Calculated properties

[r2SCAN] SrF4 (C2/m, No. 12): F–F nearest-neighbor distance = 1.53 angstrom, closest Sr–F contact distance = 2.46 angstrom
[r2SCAN] BaLaZn2Ge2 (P-3m1): N_5d(EF) of Ba in states/(eV·Ba atom) = 0.96, N_5d(EF) of La in states/(eV·La atom) = 1.33, N_4f(EF) of La in states/(eV·La atom) = 0.078, N_3d(EF) of Zn in states/(eV·Zn atom) = 0.008, N_4s(EF) of Ge in states/(eV·Ge atom) = 0.004, N_4p(EF) of Ge in states/(eV·Ge atom) = 0.14
[r2SCAN+rVV10] C16H22ORu (P-1, No. 2): volume = 8.0 Å³ per atom
[r2SCAN] Y10Ge3Bi3 (P-62m, No. 189): (ρλ)_max (worst transport axis) = 32.3 ×10⁻¹⁶ Ω m²
[r2SCAN] Ba2CaAg (P4mm, No. 99): (ρλ)_max (worst transport axis) = 107 ×10⁻¹⁶ Ω m²
[r2SCAN+rVV10] Zr2SiAsTe2 (P-4m2, No. 115): average interband contribution to Im(ε) in the 800–2500 nm range = 6.2
[r2SCAN shifted to the HSE06 gap] Na2NpTiS4 (P2/m, No. 10): static index of refraction (electronic only) = 3.28, high-frequency dielectric constant ε∞ = 10.7, refractive index at 589 nm = 2.22, double refraction at long wavelengths = 1.743, double refraction for 589 nm light = 1.368, threshold energy for direct absorption of 1 per micrometer = 1.03 eV
[r2SCAN] Hf2SnN (R3m, No. 160): average interband contribution to Im(ε) in the 800–2500 nm range = 33
[r2SCAN] MgCuAu3 (C2/c, No. 15): formation energy from the elements = -0.28 eV per atom
[r2SCAN] PbPuV2O8 (C2/m, No. 12): formation energy from the elements = -2.60 eV per atom
[r2SCAN] La3ZrPd12 (P4/mmm): elastic modulus c11 = 198 GPa, elastic modulus c12 = 97.1 GPa, elastic modulus c13 = 97.7 GPa, elastic modulus c33 = 194 GPa, elastic modulus c44 = 56.6 GPa, elastic modulus c66 = 60.7 GPa
[r2SCAN] La2MnCdAs2O2 (P-4m2, No. 115): theoretical band gap = 1.48 eV